When an Al_In center (site 1 of 2) in tetragonal Sc₁₂TiIn₃ (space group P4/mmm) (1 in 6) is calculated with vdW-DF3-opt2, the electronic density of states near the Fermi level (within about 0.4 eV) is 1.428 states/eV per atom.
We ran HSE06 on a Ga_Pt center in pyrochlore bismuth platinate (1 in 8) (remark: doubtful: it includes the strain energy of another functional's geometry) and found that its substitution energy is -2.48 eV.
When LaRuPdSi2 (space group I-4m2) is calculated with HSE06, the electronic density of states near the Fermi level (within about 0.2 eV) is 0.315 states/eV per atom.
When a neutral Hf vacancy in Hf2ZrTiN2 (space group Amm2) (24-atom cell) is calculated with r²SCAN+SOC, the electronic density of states near the Fermi level (within about 0.4 eV) is 0.529 states/eV per atom.
We ran PBEsol on an As_Sn center in hexagonal Y₅Sn₃ (space group P6₃/mcm) (1 in 12) and found that its substitution energy is -0.78 eV.
When tetragonal ScTi₂Ru₃ (space group P4/mmm) is calculated with PBEsol, the lowest ω_opt(Γ) (< 0 if imaginary) is 106.6 cm^-1.
We ran PBEsol on hexagonal ScSe (scandium monoselenide) (space group P6̄m2) and found that its heat of formation is -1.61 eV per atom.
When the (100) orthorhombic Ti₅Ge surface (space group Cmmm) (7.8 Å film) is calculated with HISS (remark: doubtful: it includes the strain energy of another functional's geometry), the surface energy γ is 1.89 J/m².
When orthorhombic TaRh₂ (space group Cmcm) is calculated with WC, the electronic density of states near the Fermi level (within about 0.2 eV) is 0.664 states/eV per atom.
We ran PBEsol on the (11-20) surface of Ba2Pt6GeAs (space group R-3m) (10.0 Å film) and found that its surface energy γ is 0.96 J/m².
When the (112̄0) trigonal BaIrAlO₆ surface (space group P312) (7.6 Å film) is calculated with HSE06, the conduction band minimum below the vacuum level is 5.79 eV.
We ran HSE06 on a H_N center in tetragonal Ca₄Pd₂N (space group I4/mmm) (1 in 5) and found that its substitution energy is 0.51 eV.
We ran SevenNet-0 (machine-learned potential) on Ta substituting for Al (next to 3 C) in Al8C3N4 (space group R-3m) (1 in 24) and found that its substitution energy is -0.83 eV.
We ran HSE06 on a (010) film of Ca2PdAu (about 9 Å thick (on the ordered crystal's own axes), with Pt for the outermost Au) and found that its electronic density of states near the Fermi level (within about 0.2 eV) is 0.267 states/eV per atom.
When the (112̄0) hexagonal Hf₂GaC surface (space group P6₃/mmc) (6.5 Å film) is calculated with PBEsol, the surface energy γ is 2.42 J/m².
We ran r2SCAN on hexagonal Mn₂IrN (space group P6̄m2) and found that its electronic density of states near the Fermi level (within about 0.4 eV) is 0.989 states/eV per atom.